| crystal | space group | functional | remark | me* [mₑ] |
|---|---|---|---|---|
| Cd2Pb2SSe3 | P3m1, no. 156 | HSE12 | - | 0.57 |
| AgGaGeSeS3 | P1 | GGA-PBEsol | - | 0.23 |
| Ga3Al2P2Sb3 | R3m, no. 160 | SCAN+rVV10 | doubtful | 0.38 |
| K4Cu4SeS3 | Imm2, no. 44 | r²SCAN | - | 0.18 |
| MgAs2O6 | P-31m, no. 162 | r²SCAN | - | 0.38 |
| Al2Se5 | I4/m | PBEsol+D3(BJ) | - | 0.57 |
| Al4Ga2Sb5As | R3, no. 146 | GGA-PBEsol | - | 0.14 |
| Hf2TiRu3Fe3Si3 | Imm2, no. 44 | r²SCAN | doubtful | 1.07 |
| Ca3BBiO3 | P6_3/mmc, no. 194 | r²SCAN+D4 | - | 0.69 |
| ReAlSn | P4/nmm, no. 129 | LAK | - | 0.48 |
| Mg6HfO8 | Fm-3m | HISS | - | 0.39 |
| NaTl2NbSe4 | I-42m, no. 121 | rMGGAC | doubtful | 0.91 |
| BaSrCd2O2S2 | P3m1, no. 156 | r²SCAN | - | 0.27 |
| CuZn2AlS4 | I-42m, no. 121 | r²SCAN+D3(BJ) | - | 0.22 |
| Li2AcBSe3S | Cm, no. 8 | r²SCAN | - | 0.42 |
| Na3Cu2AuC6 | C2/m | optB88-vdW | - | 0.32 |
| CuIn4AlTe8 | P-42m, no. 111 | GGA-PBEsol | doubtful: two programs disagree under PBEsol | 0.28 |
| BaCaBO3F | P-6 | PBEsol+U | - | 0.51 |
| Ca5SeS3Te | Cm | GGA-PBEsol | doubtful | 0.39 |
| Al5P3As2 | Cm, no. 8 | LDA | doubtful | 0.32 |
| NaGaSTe | Cc, no. 9 | GGA-PBEsol | - | 0.23 |
| Ba3STe2 | I4/mmm, no. 139 | r²SCAN | doubtful | 0.40 |
| MgCdZnTe2Se | C2, no. 5 | GGA-PBEsol | - | 0.10 |
| Na4AuBr2Cl | P2/m, no. 10 | TASK | - | 0.42 |